Computed values

RPBE//rev-vdW-DF2 gives the reaction N2O* → NO* + N* on Mo(110) precovered with 4.5 N(CH3)2 per nm² (1.12 nm² cell) (remark: the layer rearranges into a higher form than its reference, and a lower one may exist; any barrier to entering the layer is left out; no saddle, as the path falls straight to the products) a barrier along the proposed path, relative to the gas-phase reactant of -0.87 eV. r2SCAN+rVV10//rev-vdW-DF2 gives the reaction Ti(N(CH3)2)3(Cp)* → Ti(CH3NCH2)(N(CH3)2)2(Cp)* + H* on Si-terminated C54-TiSi2(111) precovered with 13.2 H per nm² (1.82 nm² cell) (remark: the same calculation in rev-vdW-DF2 missed its lab check on clean surfaces' barriers; the layer has a lower arrangement that the search missed; the surface itself rearranges; counts from the reactant's rearranged layer; the top may be too high, as its layer is in a higher form than the reactant's; the search may have missed a lower arrangement of the layer; may include a further rebuilding of the surface; no saddle, and the path may rise further) a barrier along the proposed path, relative to the gas-phase reactant of 0.39 eV. RPBE//rev-vdW-DF2 predicts that the reaction Cu(hfac)(vtms)* → Cu(hfac)* + vtms* on Al-terminated θ-CuAl2(001) precovered with 5.5 C2H5 per nm² (1.83 nm² cell, hfac: hexafluoroacetylacetonate, vtms: vinyltrimethylsilane, SiC5H12) (remark: the surface itself rearranges; no saddle was found on the path) has a barrier along the proposed path, relative to the gas-phase reactant of 1.81 eV. optB88-vdW//rev-vdW-DF2 gives the reaction Rh(CH2CHCHCH2)(Cp)* → Rh(Cp)* + CH2CHCHCH2* on Rh(111) precovered with 12.7 H per nm² (1.57 nm² cell) (remark: the same calculation in rev-vdW-DF2 missed its lab check on clean surfaces' barriers; no saddle was found on the path) a barrier along the proposed path, relative to the gas-phase reactant of -0.48 eV. RPBE//rev-vdW-DF2 predicts that the reaction Ru(cod)(CO)3* → Ru(cod)(CO)2* + CO* on Ru(0001) precovered with 1.3 cod per nm² (1.59 nm² cell, cod: 1,5-cyclooctadiene) (remark: no saddle, as the path falls straight to the products; the top lies below the separated reactants or products) has a barrier along the proposed path, relative to the gas-phase reactant of -1.15 eV. r2SCAN+rVV10//rev-vdW-DF2 gives the elementary step MoF6* → MoF5* + F* on Si-terminated MoSi2(112) (tetragonal phase) at an initial F* coverage of 14.5 nm⁻² (1.24 nm² cell) (remark: the same calculation in rev-vdW-DF2 missed its lab check on clean surfaces' barriers; the layer has a lower arrangement that the search missed; the surface itself rearranges; counts from the reactant's rearranged layer; the top may be too high, as its layer is in a higher form than the reactant's; may include a further rebuilding of the surface; any barrier to entering the layer is left out; no saddle was found on the path; the top lies below the separated reactants or products) a barrier along the proposed path, relative to the gas-phase reactant of -1.15 eV. RPBE//rev-vdW-DF2 gives the splitting of surface-bound Al(CH3)2Cl into surface-bound Al(CH3)2 and Cl on the Al/Ni-terminated (110) face of NiAl already carrying 3.2 PF3 adsorbates per square nanometer (0.94 nm² cell) (remark: no saddle was found on the path) a barrier along the proposed path, relative to the gas-phase reactant of 0.96 eV and a shift in the gas-referenced energy maximum of the proposed path relative to the clean surface of 0.91 eV. r2SCAN+rVV10//rev-vdW-DF2 predicts that the splitting of surface-bound RhCl(CO)2 into surface-bound Rh(CO)2 and Cl on the Al/Rh-terminated (110) face of RhAl already carrying 5.9 CH3 adsorbates per square nanometer (1.01 nm² cell) (remark: the same calculation in rev-vdW-DF2 missed its lab check on clean surfaces' barriers; any barrier to entering the layer is left out; no saddle, as the path falls straight to the products; the top lies below the separated reactants or products) has a barrier along the proposed path, relative to the gas-phase reactant of -2.93 eV.